{"formula": "MnS2", "sg": "No. 166", "xc": "rVV10", "lowest optical phonon at the zone centre (negative if imaginary) [cm⁻¹]": 239.8}
{"formula": "RbAgHfF6", "sg": "No. 149", "xc": "r²SCAN", "remark": "without LO-TO splitting", "highest zone-center phonon [cm⁻¹]": 577}
{"formula": "HgIn4Sb4S", "sg": "No. 160", "xc": "HSE06", "volume [Å³ per atom]": 33}
{"formula": "RbBrF2", "sg": "No. 166", "case": "-0.75% biaxial strain parallel to (0001)", "xc": "SevenNet-l3i5 (machine-learned potential)", "remark": "doubtful: it relaxed to a cell whose proportions differ from the given one's by over 8%", "volume [Å³ per atom]": 27}